Computed values

## diamond cubic Si in Fd-3m, interstitial Os, in its lowest form at each charge
HSE results
remark: a charge isn't stable at this strain
change in formation energy at -2% biaxial strain in the (001) plane in the most favourable orientation (charge -1, Fermi level at the valence band top): -150 meV
change in formation energy at +2% biaxial strain in the (001) plane in the most favourable orientation (charge -1, Fermi level at the valence band top): -194 meV
change in formation energy at -1% strain under uniaxial stress along [110] in the most favourable orientation (charge -1, Fermi level at the valence band top): -84 meV
change in formation energy at +1% strain under uniaxial stress along [110] in the most favourable orientation (charge -1, Fermi level at the valence band top): -45 meV